Calculated properties

We ran PBEsol on TlHfS₂Cl in P2₁/m, #11 and found that its bulk elastic modulus is 29 GPa.

When strontium metatantalate in C2/m, #12 is calculated with r2SCAN, the bulk elastic modulus is 102 GPa.

When In₂AlAs₂Sb in I4̄m2, #119 is calculated with PET-OMat-S (machine-learned potential), the bulk elastic modulus is 49 GPa.

When VW₂Ge₃Si₃ in I4mm, #107 is calculated with MACE-MPA-0 (machine-learned potential), the bulk elastic modulus is 188 GPa.

We ran r2SCAN on Sr₂RuCoSi₂ in P4̄m2, #115 and found that its bulk elastic modulus is 37 GPa.

We ran PBEsol on W4Mo2C3 in Cm and found that its bulk elastic modulus is 345 GPa.

We ran EAM (force field) on Co₄Cu in P6̄m2, #187 and found that its bulk elastic modulus is 169 GPa.

We ran PBEsol on Pd4Hg3 in Immm and found that its bulk elastic modulus is 152 GPa.